DFT results

* copper in Fm-3m, cubic, Co_Cu–Ti_Cu defect pair, 108-site supercell, 2.48 Å apart, on lattice sites 2.53 Å apart, sharing 4 host neighbours, antiparallel moments: DFT-r2SCAN (remark: this method missed its lab check on indium's pairs in Cu and Ag; the functionals find different magnetic states; a lower filling of the d orbitals may be missing) binding energy (positive for attraction) 0.158 eV
* molybdenum in Im-3m, cubic, Ru_Mo + C_i defect complex, 108-site supercell, 2.11 Å apart, sharing 4 host neighbours, C beside 5 Mo: PBEsol on rescaled r2SCAN geometries (remark: not checked against measurements; may not be converged with the k-mesh) binding energy (positive for attraction) -0.031 eV